## initially clean m-HfO$_2$(001) after O → 2 Cl exchange at 2.8 O/nm² (rearranged structure), periodic surface cell, 1.05 nm² in area
r²SCAN+rVV10 results
remark: a rebuilt layer, which a real surface needn't reach
mean Bader charge (added Cl bonded to 2 Hf): -0.69 e
mean Cl-Hf bond length (added Cl bonded to 2 Hf): 2.615 Å

## a-Si$_3$N$_4$ with mixed NH$_2$/NH termination (restructured, HCl uptake of 5.2 molecules nm⁻²), periodic surface cell, 1.16 nm² in area
r²SCAN+rVV10 results
remark: a rebuilt layer, which a real surface needn't reach; one patch of a glass that a learned potential made
mean Bader charge (added Cl bonded to 1 Si): -0.80 e
mean Cl-Si bond length (added Cl bonded to 1 Si): 2.095 Å